First-principles data

Crystal	Symmetry	Functional	Formation energy from the elements [eV/atom]
GdHTe	P63/mmc	r2SCAN	-1.30
Au2NaP3	C2/c, no. 15	r2SCAN+rVV10	-0.32